DFT results

At the MACE-MPA-0 (machine-learned potential) level, Ba₄PbSn₅O₁₅ (barium lead tin oxide) (P4/mmm) shows a Hill-averaged shear modulus G_H of 81.75 GPa, a Hill-averaged Young's modulus of 204.0 GPa, a c11 of 244.9 GPa, a c12 of 79.71 GPa, a c13 of 78.68 GPa and a c33 of 248.2 GPa.

According to DFT-PBE, Ag₂O₃ (silver oxide) (Fdd2) (under uniaxial strain of -0.5% in the [001] direction) has a directionally averaged hole effective mass (harmonic mean) of 3.120 m₀.